r2SCAN+rVV10 predicts that Au$_2$CuK$_3$Cl$_9$ in #164 has a theoretical electronic band gap E$_g$ with SOC included of 0.00 eV.
r2SCAN gives Pd$_2$TiMg$_3$ in #227 an average QTAIM atomic volume of Mg of 8.0 Å³, an average QTAIM atomic volume of Ti of 11.2 Å³ and an average QTAIM atomic volume of Pd of 36.2 Å³.